First-principles data

| crystal | space group | theory | result |
|---|---|---|---|
| Sc4GaC2Pb | P-6m2, #187 | DFT-r2SCAN | C33 203.5 GPa; C44 54.67 GPa; Poisson's ratio (Voigt–Reuss–Hill average) 0.215; longitudinal acoustic velocity (polycrystalline average) 5.763 km s⁻¹; polycrystalline transverse sound velocity 3.473 km s⁻¹; Debye temperature from elastic constants 436.4 K |
| Pt5InGe | P4/mmm | DFT-PBEsol | C33 292.3 GPa; C44 81.51 GPa; Poisson's ratio (Voigt–Reuss–Hill average) 0.349; longitudinal acoustic velocity (polycrystalline average) 4.295 km s⁻¹; polycrystalline transverse sound velocity 2.068 km s⁻¹; Debye temperature from elastic constants 274.1 K |
| Nb2PtNiCu2Al2 | P-4m2, #115 | DFT-PBEsol | C33 217.7 GPa; C44 75.18 GPa; Poisson's ratio (Voigt–Reuss–Hill average) 0.392; longitudinal acoustic velocity (polycrystalline average) 5.209 km s⁻¹; polycrystalline transverse sound velocity 2.200 km s⁻¹; Debye temperature from elastic constants 306.6 K |
| COS | R3m | HSE06+D3(BJ) | C33 26.70 GPa; C44 1.93 GPa; Poisson's ratio (Voigt–Reuss–Hill average) 0.266 |